DFT results

Within HSE06, CsNaMg2SbAs in Imm2 (remark: doubtful: it includes the strain energy of another functional's geometry) is found to have a mixing energy relative to CsNaMg₂Sb₂ and CsNaMg₂As₂ in the P4mm structure of 6.436 meV per atom.